InAlSe3 (P63/mmc)
functional: GGA-PBE
remark: doubtful
density of electronic states g(E) within roughly 0.2 eV on either side of the Fermi level: 0.017 states/eV per atom

MgZnIn4O8 (#216), biaxially strained by -1% in the (001) plane
functional: GGA-PBE
remark: doubtful
reciprocal of the direction-averaged inverse hole effective mass: 1.645 m_0

NbSeSI2, sheet
functional: PBE0@PBE
computed band-gap energy: 2.92 eV

Mg3Zn5O8 (P3m1), +3% uniaxial strain along [1-100]
functional: GGA-PBEsol
average volume per atom: 11.9 Å³ per atom